Relaxed structures from a DFT study of Te on P's site at the P core of the Lomer edge dislocation in GaP (F-43m)

They can include metastable forms and reference structures, such as a clean host or a free molecule. Learned potentials proposed many of the starting structures, and made any amorphous part.

The defect in the dipole's cell (Ga280P279Te, charge -1), relaxed in r2SCAN:
560
Lattice="19.1433 -19.3605 -1.9294 19.1434 19.3605 1.9258 0 0 15.4207" pbc="T T T"
Ga 19.179 -17.287 -0.004
P 21.194 -15.915 -0.003
P 17.416 -15.807 -0.008
Ga 19.666 -11.756 -0.003
Ga 23.49 -11.813 -0.004
Ga 15.911 -11.664 -0.003
Ga 12.146 -11.508 -0.002
P 25.486 -10.475 -0.005
P 21.6 -10.381 -0.003
P 10.207 -10.255 -0.002
P 14.076 -10.258 -0.002
P 17.823 -10.33 -0.003
Ga 8.294 -6.414 -0.002
Ga 12.118 -6.413 -0.002
Ga 15.871 -6.308 -0.002
Ga 19.592 -6.219 -0.003
Ga 23.446 -6.214 -0.004
Ga 27.348 -6.194 -0.011
Ga 31.303 -6.168 0.014
P 10.206 -5.16 -0.002
P 6.459 -5.022 -0.002
P 13.954 -5.023 -0.002
P 17.656 -4.838 -0.002
P 21.467 -4.827 -0.003
P 25.347 -4.786 -0.006
P 29.303 -4.753 -0.021
P 33.348 -4.799 -0.027
Ga 8.997 -1.188 -0.002
Ga 11.419 -1.191 -0.001
Ga 5.326 -0.789 -0.001
Ga 15.09 -0.789 -0.002
Ga 1.475 -0.707 -0.003
Ga 18.947 -0.711 -0.003
Ga 22.834 -0.666 -0.005
Ga 35.889 -0.662 -0.021
Ga 26.76 -0.577 -0.026
P 18.801 -18.636 1.924
Ga 17.61 -14.474 1.931
Ga 21.4 -14.55 1.926
P 23.407 -13.206 1.925
P 19.563 -13.115 1.929
P 15.843 -12.984 1.927
Ga 25.472 -9.054 1.928
Ga 10.206 -8.964 1.926
Ga 14.067 -8.966 1.925
Ga 17.824 -8.992 1.925
Ga 21.601 -8.992 1.925
P 8.272 -7.704 1.926
P 12.14 -7.703 1.926
P 15.946 -7.623 1.925
P 19.69 -7.587 1.925
P 23.532 -7.617 1.925
P 27.393 -7.606 1.929
Ga 10.207 -3.881 1.926
Ga 6.579 -3.715 1.926
Ga 13.837 -3.715 1.926
Ga 17.462 -3.481 1.925
Ga 21.273 -3.453 1.925
Ga 33.659 -3.497 1.924
Ga 25.17 -3.392 1.925
Ga 29.025 -3.425 1.921
P 8.453 -2.426 1.926
P 11.963 -2.429 1.927
P 4.922 -2.127 1.927
P 15.493 -2.127 1.926
P 19.278 -2.062 1.925
P 23.124 -2.031 1.927
P 35.596 -2.019 1.924
P 27.07 -1.93 1.925
Te 31.472 -1.917 1.925
Ga 7.862 1.83 1.927
Ga 12.557 1.829 1.927
Ga 3.893 2.017 1.927
Ga 16.53 2.014 1.926
Ga 20.393 2.063 1.926
Ga 24.152 2.135 1.925
Ga 34.6 2.177 1.922
Ga 27.702 2.55 1.929
Ga 31.025 2.565 1.929
P 10.209 2.978 1.927
P 5.995 3.329 1.927
P 14.425 3.327 1.927
P 18.375 3.44 1.927
P 22.179 3.517 1.922
P 25.762 3.766 1.924
P 32.961 3.779 1.922
P 29.356 4.102 1.925
Ga 8.266 7.404 1.926
Ga 12.145 7.405 1.927
Ga 16.067 7.547 1.925
Ga 19.899 7.593 1.925
Ga 23.65 7.689 1.925
Ga 27.411 7.852 1.924
P 10.205 8.866 1.927
P 14.067 8.89 1.926
P 17.961 8.972 1.926
P 21.738 9.025 1.925
P 25.48 9.1 1.925
Ga 16.113 13.131 1.914
Ga 19.964 13.139 1.924
Ga 23.686 13.052 1.924
P 18.088 14.532 1.924
P 21.9 14.522 1.925
Ga 31.3 -6.156 3.842
P 24.643 0.808 3.847
Ga 29.352 5.358 3.847
Ga 19.174 -17.292 3.856
P 21.189 -15.917 3.853
P 17.395 -15.83 3.86
Ga 19.67 -11.751 3.855
Ga 23.49 -11.814 3.855
Ga 15.911 -11.662 3.854
Ga 12.145 -11.509 3.853
P 25.486 -10.478 3.857
P 21.603 -10.377 3.854
P 10.206 -10.254 3.853
P 14.075 -10.258 3.853
P 17.824 -10.328 3.853
Ga 8.294 -6.414 3.854
Ga 12.118 -6.413 3.853
Ga 15.871 -6.308 3.853
Ga 19.591 -6.219 3.853
Ga 23.446 -6.214 3.855
Ga 27.35 -6.182 3.867
P 10.206 -5.159 3.854
P 6.458 -5.022 3.854
P 13.954 -5.023 3.853
P 17.655 -4.838 3.853
P 21.466 -4.827 3.853
P 25.345 -4.783 3.859
P 33.349 -4.796 3.877
P 29.302 -4.726 3.883
Ga 8.998 -1.188 3.854
Ga 11.419 -1.19 3.854
Ga 5.327 -0.789 3.855
Ga 15.091 -0.789 3.854
Ga 1.478 -0.706 3.857
Ga 18.947 -0.71 3.853
Ga 22.834 -0.665 3.858
Ga 35.892 -0.657 3.868
Ga 26.754 -0.581 3.877
P 7.428 0.515 3.854
P 12.989 0.514 3.854
P 3.527 0.671 3.854
P 16.894 0.668 3.853
P 20.772 0.716 3.854
P 34.132 0.864 3.856
P 28.238 1.276 3.863
P 30.472 1.322 3.873
Ga 10.208 4.444 3.855
Ga 6.153 4.711 3.855
Ga 14.265 4.709 3.854
Ga 18.164 4.806 3.854
Ga 21.967 4.863 3.854
Ga 25.661 5.087 3.85
Ga 33.05 5.098 3.852
P 8.249 5.961 3.855
P 12.167 5.96 3.855
P 16.153 6.154 3.855
P 20.009 6.23 3.854
P 23.723 6.366 3.853
P 27.42 6.569 3.85
P 31.284 6.57 3.851
Ga 10.195 10.305 3.857
Ga 14.077 10.313 3.858
Ga 17.956 10.362 3.853
Ga 21.733 10.365 3.852
Ga 25.489 10.393 3.852
P 16.022 11.743 3.854
P 23.61 11.737 3.852
P 12.142 11.76 3.859
P 19.866 11.77 3.853
Ga 18.299 15.906 3.853
Ga 22.099 15.878 3.853
P 20.286 17.302 3.853
Ga 32.033 -0.426 4.086
P 18.788 -18.64 5.781
Ga 21.398 -14.55 5.78
Ga 17.609 -14.475 5.783
P 23.406 -13.208 5.781
P 19.563 -13.114 5.78
P 15.842 -12.983 5.781
Ga 10.206 -8.963 5.78
Ga 14.067 -8.965 5.78
Ga 17.825 -8.99 5.781
Ga 21.603 -8.992 5.783
Ga 25.474 -9.048 5.786
P 8.271 -7.703 5.781
P 12.14 -7.702 5.781
P 15.946 -7.622 5.781
P 19.692 -7.586 5.781
P 23.533 -7.616 5.784
P 27.401 -7.6 5.795
Ga 10.206 -3.881 5.781
Ga 6.576 -3.714 5.782
Ga 13.838 -3.715 5.781
Ga 17.465 -3.48 5.781
Ga 21.285 -3.45 5.781
Ga 25.22 -3.373 5.785
Ga 33.476 -3.357 5.793
Ga 29.319 -3.248 5.817
P 8.451 -2.427 5.781
P 11.963 -2.429 5.782
P 4.918 -2.127 5.782
P 15.495 -2.127 5.781
P 19.283 -2.061 5.78
P 23.142 -2.035 5.784
P 35.559 -2.03 5.784
P 27.137 -1.927 5.787
P 31.543 -1.924 5.824
Ga 7.86 1.83 5.782
Ga 12.556 1.829 5.782
Ga 3.889 2.015 5.784
Ga 16.531 2.013 5.781
Ga 20.392 2.061 5.782
Ga 24.164 2.126 5.781
Ga 34.568 2.161 5.802
Ga 27.704 2.563 5.784
Ga 30.996 2.599 5.795
P 10.208 2.978 5.782
P 5.992 3.328 5.783
P 14.425 3.327 5.782
P 18.375 3.44 5.782
P 22.186 3.506 5.782
P 25.76 3.768 5.781
P 32.95 3.782 5.784
P 29.338 4.131 5.786
Ga 8.266 7.403 5.785
Ga 12.145 7.403 5.784
Ga 16.067 7.547 5.784
Ga 19.896 7.596 5.78
Ga 23.649 7.69 5.78
Ga 27.413 7.85 5.779
P 10.205 8.865 5.785
P 14.068 8.887 5.786
P 17.96 8.974 5.781
P 21.737 9.026 5.78
P 25.481 9.1 5.779
Ga 16.113 13.132 5.795
Ga 19.964 13.138 5.782
Ga 23.685 13.053 5.78
P 18.088 14.532 5.783
P 21.899 14.522 5.781
Ga 19.171 -17.29 7.706
P 21.188 -15.917 7.707
P 17.392 -15.829 7.704
Ga 19.667 -11.754 7.708
Ga 23.489 -11.814 7.708
Ga 15.911 -11.661 7.707
Ga 12.145 -11.503 7.708
P 25.485 -10.478 7.71
P 21.602 -10.38 7.709
P 10.205 -10.251 7.709
P 14.077 -10.255 7.708
P 17.824 -10.328 7.708
Ga 8.293 -6.414 7.709
Ga 12.118 -6.413 7.709
Ga 15.872 -6.307 7.708
Ga 19.596 -6.217 7.708
Ga 23.457 -6.208 7.71
Ga 27.377 -6.162 7.725
Ga 31.31 -6.152 7.72
P 10.206 -5.159 7.709
P 6.458 -5.022 7.709
P 13.955 -5.023 7.709
P 17.658 -4.838 7.708
P 21.473 -4.826 7.708
P 25.362 -4.781 7.71
P 33.335 -4.779 7.708
P 29.34 -4.721 7.733
Ga 8.996 -1.189 7.709
Ga 11.418 -1.19 7.71
Ga 5.323 -0.79 7.71
Ga 15.091 -0.79 7.709
Ga 1.467 -0.708 7.711
Ga 18.949 -0.712 7.709
Ga 22.838 -0.668 7.71
Ga 35.867 -0.659 7.711
Ga 26.773 -0.576 7.708
Ga 31.938 -0.569 7.726
P 7.425 0.514 7.71
P 12.988 0.513 7.709
P 3.52 0.668 7.71
P 16.895 0.667 7.709
P 20.772 0.715 7.709
P 24.65 0.799 7.711
P 34.064 0.815 7.715
P 28.236 1.288 7.708
P 30.475 1.294 7.704
Ga 10.208 4.443 7.71
Ga 6.152 4.711 7.711
Ga 14.264 4.709 7.71
Ga 18.164 4.806 7.709
Ga 21.963 4.865 7.707
Ga 25.658 5.089 7.708
Ga 33.048 5.101 7.712
Ga 29.347 5.368 7.717
P 8.249 5.959 7.711
P 12.167 5.96 7.711
P 16.154 6.151 7.71
P 20.007 6.232 7.707
P 23.72 6.367 7.707
P 27.414 6.575 7.711
P 31.282 6.574 7.709
Ga 10.203 10.311 7.712
Ga 14.07 10.322 7.71
Ga 17.959 10.357 7.712
Ga 21.733 10.365 7.708
Ga 25.488 10.394 7.706
P 16.026 11.735 7.719
P 23.609 11.738 7.707
P 12.138 11.781 7.712
P 19.866 11.77 7.709
Ga 18.272 15.911 7.711
Ga 22.09 15.881 7.708
P 20.273 17.302 7.708
P 18.789 -18.64 9.632
Ga 21.397 -14.551 9.634
Ga 17.606 -14.478 9.63
P 23.405 -13.209 9.635
P 19.56 -13.117 9.635
P 15.841 -12.984 9.634
Ga 10.206 -8.963 9.637
Ga 14.067 -8.964 9.636
Ga 17.826 -8.989 9.635
Ga 21.605 -8.99 9.635
Ga 25.478 -9.05 9.638
P 8.271 -7.703 9.637
P 12.14 -7.702 9.636
P 15.947 -7.621 9.636
P 19.692 -7.586 9.635
P 23.536 -7.615 9.636
P 27.401 -7.601 9.641
Ga 10.207 -3.881 9.637
Ga 6.576 -3.714 9.637
Ga 13.839 -3.715 9.636
Ga 17.468 -3.48 9.636
Ga 21.293 -3.45 9.636
Ga 25.234 -3.377 9.636
Ga 33.464 -3.373 9.634
Ga 29.341 -3.252 9.632
P 8.451 -2.427 9.636
P 11.963 -2.429 9.637
P 4.916 -2.128 9.637
P 15.497 -2.127 9.636
P 19.288 -2.063 9.636
P 23.151 -2.033 9.637
P 35.55 -2.03 9.633
P 27.156 -1.93 9.634
P 31.541 -1.929 9.634
Ga 7.86 1.829 9.637
Ga 12.556 1.829 9.637
Ga 3.888 2.015 9.637
Ga 16.53 2.013 9.636
Ga 20.392 2.062 9.636
Ga 24.155 2.13 9.635
Ga 34.569 2.146 9.632
Ga 27.699 2.56 9.638
Ga 31.011 2.565 9.634
P 10.208 2.977 9.637
P 5.992 3.328 9.637
P 14.425 3.327 9.637
P 18.375 3.44 9.637
P 22.181 3.512 9.633
P 25.757 3.768 9.634
P 32.953 3.774 9.633
P 29.352 4.11 9.635
Ga 8.268 7.405 9.638
Ga 12.146 7.405 9.638
Ga 16.065 7.548 9.636
Ga 19.898 7.593 9.637
Ga 23.649 7.69 9.635
Ga 27.407 7.859 9.634
P 10.207 8.867 9.64
P 14.066 8.89 9.637
P 17.962 8.971 9.639
P 21.737 9.025 9.636
P 25.476 9.105 9.635
Ga 19.96 13.141 9.637
Ga 23.684 13.053 9.635
Ga 16.098 13.152 9.64
P 18.083 14.533 9.637
P 21.897 14.522 9.635
Ga 31.945 -0.572 11.542
P 34.068 0.819 11.547
Ga 19.173 -17.293 11.558
P 21.188 -15.918 11.562
P 17.393 -15.831 11.556
Ga 19.67 -11.751 11.559
Ga 23.489 -11.815 11.562
Ga 15.911 -11.661 11.561
Ga 12.145 -11.508 11.564
P 25.485 -10.481 11.563
P 21.604 -10.378 11.561
P 10.206 -10.254 11.564
P 14.075 -10.258 11.563
P 17.824 -10.328 11.562
Ga 8.293 -6.413 11.565
Ga 12.119 -6.412 11.564
Ga 15.873 -6.307 11.564
Ga 19.596 -6.217 11.563
Ga 23.457 -6.209 11.562
Ga 27.38 -6.15 11.554
Ga 31.309 -6.142 11.558
P 10.206 -5.159 11.564
P 6.458 -5.022 11.565
P 13.955 -5.023 11.564
P 17.659 -4.838 11.564
P 21.473 -4.826 11.563
P 25.36 -4.778 11.564
P 33.337 -4.776 11.562
P 29.341 -4.695 11.552
Ga 8.997 -1.188 11.564
Ga 11.418 -1.191 11.564
Ga 5.323 -0.789 11.564
Ga 15.092 -0.789 11.564
Ga 1.468 -0.708 11.563
Ga 18.95 -0.711 11.563
Ga 22.839 -0.667 11.563
Ga 35.868 -0.657 11.555
Ga 26.768 -0.579 11.561
P 7.425 0.514 11.564
P 12.989 0.513 11.564
P 3.521 0.669 11.564
P 16.896 0.667 11.563
P 20.774 0.714 11.563
P 24.649 0.803 11.557
P 28.237 1.283 11.564
P 30.475 1.288 11.563
Ga 10.208 4.443 11.565
Ga 6.152 4.71 11.565
Ga 14.264 4.709 11.564
Ga 18.163 4.806 11.564
Ga 21.968 4.861 11.563
Ga 25.659 5.089 11.561
Ga 33.048 5.101 11.554
Ga 29.346 5.37 11.551
P 8.249 5.96 11.565
P 12.168 5.96 11.565
P 16.152 6.153 11.565
P 20.01 6.228 11.564
P 23.721 6.367 11.563
P 27.413 6.576 11.559
P 31.282 6.575 11.56
Ga 10.205 10.313 11.567
Ga 14.073 10.317 11.568
Ga 17.954 10.365 11.563
Ga 21.733 10.365 11.563
Ga 25.488 10.394 11.564
P 16.021 11.744 11.565
P 23.609 11.738 11.564
P 12.147 11.77 11.57
P 19.865 11.77 11.563
Ga 18.265 15.912 11.563
Ga 22.088 15.88 11.563
P 20.27 17.299 11.563
P 31.552 -1.921 13.449
P 18.797 -18.638 13.49
Ga 21.399 -14.55 13.488
Ga 17.613 -14.471 13.481
P 23.407 -13.208 13.49
P 19.565 -13.112 13.484
P 15.843 -12.984 13.487
Ga 10.207 -8.964 13.492
Ga 14.067 -8.966 13.491
Ga 17.825 -8.992 13.49
Ga 21.602 -8.993 13.49
Ga 25.474 -9.049 13.484
P 8.272 -7.704 13.492
P 12.14 -7.703 13.491
P 15.946 -7.623 13.491
P 19.691 -7.587 13.49
P 23.532 -7.617 13.488
P 27.4 -7.601 13.477
Ga 10.207 -3.88 13.492
Ga 6.577 -3.714 13.492
Ga 13.838 -3.715 13.492
Ga 17.466 -3.48 13.491
Ga 21.285 -3.45 13.491
Ga 25.22 -3.373 13.49
Ga 33.481 -3.358 13.479
Ga 29.32 -3.248 13.49
P 8.452 -2.426 13.492
P 11.963 -2.429 13.492
P 4.918 -2.127 13.492
P 15.496 -2.127 13.492
P 19.283 -2.061 13.49
P 23.142 -2.034 13.492
P 35.561 -2.031 13.482
P 27.137 -1.926 13.484
Ga 7.86 1.83 13.492
Ga 12.556 1.829 13.492
Ga 3.888 2.015 13.492
Ga 16.531 2.013 13.491
Ga 20.393 2.061 13.49
Ga 24.165 2.125 13.487
Ga 34.565 2.16 13.46
Ga 27.704 2.564 13.485
Ga 30.996 2.602 13.464
P 10.208 2.978 13.492
P 5.992 3.328 13.492
P 14.425 3.326 13.492
P 18.375 3.44 13.492
P 22.187 3.505 13.491
P 25.761 3.768 13.49
P 32.95 3.783 13.483
P 29.337 4.133 13.481
Ga 8.268 7.403 13.493
Ga 12.146 7.404 13.493
Ga 16.066 7.547 13.494
Ga 19.897 7.595 13.489
Ga 23.65 7.69 13.491
Ga 27.413 7.85 13.491
P 10.207 8.866 13.493
P 14.068 8.887 13.495
P 17.961 8.972 13.488
P 21.737 9.026 13.49
P 25.481 9.1 13.491
Ga 19.961 13.14 13.49
Ga 23.684 13.054 13.491
Ga 16.099 13.152 13.489
P 18.084 14.533 13.49
P 21.897 14.522 13.491
Ga 32.018 -0.419 15.189
P 7.427 0.515 15.42
P 12.988 0.514 15.419
P 3.525 0.67 15.421
P 16.894 0.667 15.419
P 20.771 0.716 15.419
P 24.646 0.803 15.422
P 34.121 0.854 15.405
P 28.238 1.282 15.41
P 30.473 1.335 15.395
Ga 10.208 4.443 15.42
Ga 6.153 4.711 15.42
Ga 14.264 4.709 15.42
Ga 18.165 4.805 15.42
Ga 21.964 4.865 15.415
Ga 25.66 5.087 15.419
Ga 33.05 5.099 15.415
Ga 29.352 5.357 15.422
P 8.249 5.959 15.42
P 12.167 5.96 15.421
P 16.154 6.151 15.42
P 20.007 6.232 15.416
P 23.722 6.366 15.417
P 27.42 6.569 15.419
P 31.283 6.57 15.418
Ga 10.203 10.31 15.42
Ga 14.07 10.322 15.419
Ga 17.96 10.357 15.416
Ga 21.734 10.364 15.418
Ga 25.489 10.393 15.418
P 16.027 11.735 15.41
P 23.61 11.737 15.418
P 12.138 11.78 15.419
P 19.866 11.769 15.418
Ga 18.273 15.91 15.416
Ga 22.091 15.881 15.418
P 20.274 17.302 15.418
